Task: estimate the r²SCAN+rVV10 result for the band of the O-H stretch of weakly hydrogen-bonded OH bonded to Si (one mode per cell) at the reacting site before the step La-O-H* + Hf(NMe2)4 → La-O-Hf(NMe2)3* + HNMe2 (earlier: LaCp3 binds at O-H and loses Cp as CpH, then H2O replaces the grafted group's Cp with OH, releasing CpH (twice)) on α-cristobalite SiO₂(101) surface with 4.9 single silanol groups per nm² (1.6 nm² surface cell) (remark: such values missed their lab check in r2SCAN+rVV10; other bonds also changed, which the equation doesn't show).
Answer: harmonic wavenumber 3771 cm-1 and harmonic wavenumber with D in place of H 2747 cm-1